First-principles data

formula	case	method	remark	isotropic W-183 hyperfine coupling of the atom with the most spin (charge state 0) [MHz]
V_S–H complex near the a-HfO2/1L-WS2 interface	at a depth of 1.5 Å in single-layer WS2 from interface 1	HSE06+D3(BJ)	one site in one model; the passivant doesn't stay bonded at the defect; its depth differs with its charge; this method missed its lab check	-10.1